Calculated properties

With r2SCAN+rVV10, we obtain for Ca3Ni3Bi4 intermetallic in I-43d, #220 a mass per unit volume of 8.06 g/cc, an energy above the convex hull of competing phases of 148 meV atom⁻¹, a crystal binding energy relative to isolated atoms of 3.57 eV atom⁻¹ and an electronic density of states at the Fermi level N(EF) of 0.75 per eV per atom.